r2SCAN run on Fe3CoSi2 in P-3m1 finished: largest atom-resolved magnetic moment = 2.81 μB, magnetization = 0.93 T, magnitude of the spin polarisation P at the Fermi energy = 63 %, magnetic energy difference ΔE = E_other − E_FM (lowest-energy other order) = 19 meV per magnetic atom
HSE06 run on Y2O2Se in P-3m1 finished: theoretical lowest direct bandgap = 3.42 eV